1. Dy3Se4 (I-43d): r2SCAN unscreened Drude plasma energy 2.56 eV, energy of the lowest plasmon mode 18.09 eV, absorptance averaged over the solar spectrum in the opaque limit 70 %, T<sub>vis</sub> of a 10 nm film 73 %, average interband ε₂ between 800 and 2500 nm 5.9
2. Ga1 Rh5 S8 (F-43m): r2SCAN centroid of the occupied S 3p PDOS (E<sub>F</sub> = 0) -4.47 eV